Simulation summary

Compound & Case & Theory & Remark & Result \\
\hline
bare Cu(100) & reaction Ru(tmm)(CO)3 → Ru(tmm)(CO)2* + CO* (Ru(tmm)(CO)3 = tricarbonyl(trimethylenemethane)ruthenium) at a full inhibitor layer of butanethiol (bound by BuSH → C4H9S* + ½ H2; 5.9 per nm²), less one molecule per cell,, 1.01 nm² cell, gas at 10 Pa & transition-state theory on optB88-vdW//r²SCAN+rVV10 & not checked against measurements; the reference layer relaxed to a lower form; with estimated vibrations & Arrhenius activation energy of the reaction from the adsorbed state (250 °C) 1.61 eV; log10 of the rate constant of the reaction from the adsorbed state in s⁻¹ (250 °C) -2.7; log10 of the forward rate per site in s⁻¹, ignoring the reverse reaction (250 °C) -12.0 \\
amorphous HfO2 with 6.7 F per nm² & reaction Ru(tmm)(CO)3 → Ru(tmm)(CO)2* + CO (Ru(tmm)(CO)3 = tricarbonyl(trimethylenemethane)ruthenium) at a full inhibitor layer of aniline (bound by aniline → aniline*; 3.3 per nm²), less one molecule per cell,, 1.19 nm² cell, gas at 10 Pa & transition-state theory on ωB97M-V//r²SCAN+rVV10 & not checked against measurements; one patch of a glass that a learned potential made; the slab has a lower form; with estimated vibrations & Arrhenius activation energy of the reaction from the adsorbed state (250 °C) 1.75 eV; log10 of the rate constant of the reaction from the adsorbed state in s⁻¹ (250 °C) -4.1; log10 of the reverse rate constant in s⁻¹ (250 °C) 7.9; log10 of the reaction probability per collision (250 °C) -15.5 \\
pristine (100) surface of TiN & reaction [C5H7O2]* + Ru(cymene)(chd) → [C5H7O2]Ru(cymene)* + chd (Ru(cymene)(chd) = (1,3-cyclohexadiene)(p-cymene)ruthenium) at a full inhibitor layer of acetylacetone (enol) (bound by Hacac → C5H7O2* + ½ H2; 3.4 per nm²), less one molecule per cell,, at a gas pressure of 10 Pa, in a 1.78 nm² simulation cell & transition-state theory on r²SCAN+rVV10 & not checked against measurements; a higher saddle may lie on the way; from a constrained structure, not a true saddle; its electronic state is in doubt; with estimated vibrations & Arrhenius activation energy of the reaction from the adsorbed state (250 °C) 2.78 eV; log10 of the prefactor of the reaction from the adsorbed state in s⁻¹ (250 °C) 12.6; log10 of the rate constant of the reaction from the adsorbed state in s⁻¹ (250 °C) -14.2 \\
a-SiO$_{2}$ slab with 4.1 surface OH per nm² & reaction [C7H5O2]* + Ru(tmm)(CO)3 → [C7H5O2]Ru(tmm)(CO)2* + CO (Ru(tmm)(CO)3 = tricarbonyl(trimethylenemethane)ruthenium) at a full inhibitor layer of benzoic acid (bound by PhCOOH + OH* → C7H5O2* + H2O; 3.4 per nm²), less one molecule per cell,, at a gas pressure of 10 Pa, in a 1.45 nm² simulation cell & transition-state theory on ωB97M-V//r²SCAN+rVV10 & not checked against measurements; an unconfirmed saddle; one patch of a glass that a learned potential made; the slab has a lower form; with estimated vibrations & Arrhenius activation energy of the reaction from the adsorbed state (250 °C) 1.70 eV; log10 of the rate constant of the reaction from the adsorbed state in s⁻¹ (250 °C) -2.3; log10 of the reverse rate constant in s⁻¹ (250 °C) 7.9; log10 of the reaction probability per collision (250 °C) -12.3 \\
a-Si$_{3}$N$_{4}$ with 4.3 NH$_{2}$/nm² and 4.3 NH/nm² & reaction [C2H4S2]H* + Hf(NMe2)4 → [C2H4S2]Hf(NMe2)3* + HNMe2 (Hf(NMe2)4 = tetrakis(dimethylamido)hafnium) at a full inhibitor layer of 1,2-ethanedithiol (bound by ethanedithiol + NH2* → C2H5S2* + NH3; 3.4 per nm²), at a gas pressure of 10 Pa, in a 1.16 nm² simulation cell & transition-state theory on HSE06-D3(BJ)//r²SCAN+rVV10 & not checked against measurements; its edge-sharing tetrahedra may be unusually reactive; one patch of a glass that a learned potential made; the reference layer relaxed to a lower form; the slab has a lower form; the top may be a constrained point on the way into the layer; with estimated vibrations & Arrhenius activation energy of the reaction from the adsorbed state (250 °C) 0.25 eV; log10 of the rate constant of the reaction from the adsorbed state in s⁻¹ (250 °C) 10.7; log10 of the reverse rate constant in s⁻¹ (250 °C) 4.7; log10 of the reaction probability per collision (250 °C) -1.4 \\
0.50 ML O/W(110) in the (2×1) phase (3-fold hollow sites) & reaction Hf(NMe2)4 → C8H23HfN4* + H* (by C-H scission, on the surface's metal atoms; Hf(NMe2)4 = tetrakis(dimethylamido)hafnium) at a full inhibitor layer of butanethiol (bound by BuSH → C4H9S* + ½ H2; 5.3 per nm²), less one molecule per cell,, at a gas pressure of 10 Pa, in a 1.70 nm² simulation cell & transition-state theory on optB88-vdW//r²SCAN+rVV10 & not checked against measurements; the reference layer relaxed to a lower form; with estimated vibrations & Arrhenius activation energy of the reaction from the adsorbed state (250 °C) 2.00 eV; log10 of the rate constant of the reaction from the adsorbed state in s⁻¹ (250 °C) -11.1; log10 of the reaction probability per collision (250 °C) -23.2 \\
bare Ru(0001) & reaction C8H10N* + H2O → PhNMe2 + OH* at a full inhibitor layer of N,N-dimethylaniline (bound by PhNMe2 → C8H10N* + ½ H2; 1.9 per nm²), 1.57 nm² cell, gas at 10 Pa & transition-state theory on optB88-vdW//r²SCAN+rVV10 & r2SCAN+rVV10 missed its lab check on layers' densities and losses; a higher saddle may lie on the way & Arrhenius activation energy of the reaction from the adsorbed state (250 °C) 0.97 eV; log10 of the rate constant of the reaction from the adsorbed state in s⁻¹ (250 °C) 1.0; log10 of the reverse rate constant in s⁻¹ (250 °C) 2.0; log10 of the reaction probability per collision (250 °C) -10.4 \\